Formula, Symmetry, Case, Theory, Remark, Result
RbPb2PBr2, "P-6m2, No. 187", "Se_Br center, 25% Se", DFT (LDA), -, calculated occupied-unoccupied gap 0.000 eV; calculated widest DOS gap near the Fermi level EF 0.218 eV
hexagonal molybdenum phosphide (11-20) surface, -, 8.0 Å film, DFT-PBE, doubtful: it includes the strain energy of another functional's geometry, surface energy γ 2.43 J/m2
epsilon-Cu3Sn (100) surface, "Pmmn, No. 59", 4.3 Å film, PBE+D3(BJ), doubtful: it includes the strain energy of another functional's geometry, surface energy γ 1.40 J/m2
Sn3S4Se2, "P-3m1, No. 164", "I_Se center, 25% I", DFT (LDA), doubtful, total spin moment ms of the cell 0.278 Bohr magnetons; max. atomic spin moment ms 0.048 Bohr magnetons
YScInN3, Imm2, "(010) surface, 7.0 Å film", HSE03, -, calculated VBM–CBM gap 2.10 eV
GeSiN2O, "Cm, No. 8", "S_N center (next to 1 Ge and 2 Si), 8.33% S", DFT-PBEsol, -, length of lattice vector a 5.784 Å; b 9.210 Å; unit-cell parameter c 5.038 Å; mean dopant–neighbour distance over the 3 closest atoms 2.229 Å; per-atom volume change ΔV/V0 3.748 %
ZrVSi (001) surface, "P4/nmm, No. 129", 14.5 Å film, DFT-PBE, -, calculated VBM–CBM gap 0.00 eV
NiFeSb, "R3m, No. 160", "neutral V_Fe center, 24-atom cell, from the pure elements", BLYP, doubtful: it includes the strain energy of another functional's geometry, E_form -0.61 eV
L12 PtAu3 (111) surface, -, 9.3 Å film, DFT-r2SCAN, doubtful: it includes the strain energy of another functional's geometry, surface energy γ 1.02 J/m2
MoIr (11-20) surface, "P-6m2, No. 187", 5.5 Å film, PW91, -, average DOS within approximately ±0.2 eV of the Fermi level 1.121 states/eV per atom
Y5Si3, P63/mcm, "In substituting for Si, 1 in 12", optB88-vdW, doubtful: it includes the strain energy of another functional's geometry, ΔE_sub 1.03 eV
Zn2SSe, "P-4m2, No. 115", -, DFT-PBEsol, -, length of lattice vector a 3.886 Å; unit-cell parameter c 5.495 Å; crystallographic density Dx 4.840 g cm⁻³; mean nearest-neighbour distance 2.359 Å; mean nearest-neighbour (NN) distance of zinc for a coordination number of 4 2.380 Å
LaNO4 (110) surface, "I41/amd, No. 141", 10.0 Å film, DFT-PBE, -, surface energy γ 0.47 J/m2
YAl3N4, "R-3m, No. 166", -, WC, -, calculated VBM–CBM gap 0.42 eV
HfTa3O8, "C2/m, No. 12", -, LAK, doubtful: it includes the strain energy of another functional's geometry, formation energy -3.08 eV per atom
WMo3N4, "P-3m1, No. 164", "neutral V_Mo center (site 2 of 2), 32-atom cell", DFT-PBEsol, -, average DOS within approximately ±0.4 eV of the Fermi level 0.385 states/eV per atom
SrPd2AsP, "I4mm, No. 107", "neutral V_P center, 25-atom cell", DFT-r2SCAN, -, average DOS within approximately ±0.4 eV of the Fermi level 0.415 states/eV per atom
yttrium orthoaluminate (YAlO3), "R3, No. 146", "P_O center (next to 2 Al), 8.33% P", DFT-PBE, -, length of lattice vector a 5.262 Å; unit-cell parameter c 16.21 Å; mean dopant–neighbour distance over the 2 closest atoms 2.606 Å; per-atom volume change ΔV/V0 4.839 %
CdZn4Se5 (11-20) surface, "R3m, No. 160", 4.0 Å film, DFT-PBE, -, electron affinity (EA) 3.26 eV
InGa2AlSb4 (11-20) surface, "P3m1, No. 156", 4.4 Å film, DFT (LDA), doubtful: it includes the strain energy of another functional's geometry, surface energy γ 0.48 J/m2
CoWP, Pnma, "(010) surface, 5.6 Å film", DFT-r2SCAN, doubtful: it includes the strain energy of another functional's geometry, surface energy γ 2.57 J/m2
alpha-germanium telluride, "R3m, No. 160", "neutral Te_Ge center, 32-atom cell", DFT-PBE, -, total spin moment ms of the cell 0.035 Bohr magnetons; max. atomic spin moment ms 0.011 Bohr magnetons
TaNbP2O10, "P4mm, No. 99", "neutral V_O center (site 3 of 4), 28-atom cell", DFT-PBEsol, "doubtful: the moment doesn't fit the electron count, so bands are partly filled on this k-mesh", calculated widest DOS gap near the Fermi level EF 2.759 eV; calculated occupied-unoccupied gap 0.000 eV
cadmium sulfide (CdS), -, "(11-20) thin film, about 8 Å thick, with Te for the outermost S", DFT-r2SCAN, -, calculated minimum direct energy gap 2.239 eV